r2SCAN run on SiC (F4̄3m, #216), chromium on the silicon sublattice at the C-core 90° Shockley partial dislocation, Burgers vector 1/6⟨112⟩, line along ⟨110⟩, glide plane (111), core structure: glide set, with the double-period reconstruction, one defect per 12.3 Å of line (remark: this method missed its lab check in Si) finished: dislocation binding energy for a Fermi level 0.52 eV above the valence band maximum, positive if attractive = 0.69 eV, dislocation binding energy for a Fermi level 1.72 eV above the valence band maximum, positive if attractive = 0.80 eV